First-principles data

When a Si atom (in H8NSi3; bonded to 3 H and N; Si-N 1.75 Å) of reacted trisilylamine (split into H8NSi3 (on Si) and H (on Si)) on clean Si(100)-p(2×2) with buckled dimers (coverage 0.85 per nm²) is calculated with r2SCAN on r2SCAN+rVV10 geometries (remark: other products may be lower), the Q_Bader of Si (ground state) is 2.73 e, the QTAIM charge of Si in the presence of the core hole, including the hole's charge is 2.05 e and the number of electrons gained by the adsorbate on core-hole formation from Bader analysis, which overestimates the charge transfer is 0.36.

We ran r2SCAN on r2SCAN+rVV10 geometries on a surface Si atom (bonded to 3 O, and to N of the adsorbate; 1.4 Å below the adsorbate-free surface's top heavy atom) beside reacted Mo(NMe2)4 (split into C6H18MoN3 (on O) and C2H6N (on Si)) on dehydrated amorphous SiO2 with strained, exposed Si sites and 1.4 free OH/nm² (coverage 0.69 per nm²) (remark: one small patch, and a learned potential made the glass; the surface is metastable, as it has a lower form; other products may be lower; less sure, as electrons probably drifted into a level that the hole pulls down) and found that its QTAIM charge of Si in the presence of the core hole, including the hole's charge is 3.35 e.